DFT results

formula & system & theory & remark & segregation energy from the same sort of site in bulk TiSi2 (negative if bound) (most stable site) [eV] \\
\hline
Mo replacing Ti at the (131) twin boundary of C54-type TiSi2 & solute coverage 1.37 nm⁻², axes a < b < c & DFT-r2SCAN & not checked against measurements; the solute's site lies off the boundary plane & 0.07 \\